Formula & System & Theory & Remark & Transition-state energy relative to the isolated neutral passivated site and gas-phase H2O [eV] \\
\hline
a Si dangling bond (backed by two N and one O) near the interface of Si4O5N2 on Si(001) & 1.9 Å into the amorphous Si4O5N2 from interface 1, total charge 0, reaction: Si-Cl + H2O → Si-OH + HCl & HSE & one path at one site in one model; more than one step, with one saddle converged; not checked against measurements & 1.62 \\
AsGaIn≡As• defect near the interface of Al2O3 on As-ended In0.5Ga0.5As(001) & 1.4 Å into the In0.5Ga0.5As from interface 2, the lower As-terminated (001) face of In0.5Ga0.5As against Al2O3, total charge 0, reaction: As-H + H2O → As-OH + H2 & r²SCAN+rVV10 & one path at one site in one model; an end point may not be fully relaxed; may include a change elsewhere in the stack; more than one step, with one saddle converged; not checked against measurements & 0.67 \\
Ge dangling bond back-bonded to three Ge atoms near the GeO2/Ge(001) interface & 0.9 Å into the Ge from interface 1, total charge 0, reaction: Ge-F + H2O → Ge-OH + HF & HSE & one path at one site in one model; an end point may not be fully relaxed; HSE06 and r2SCAN have different tops; not checked against measurements & 0.69 \\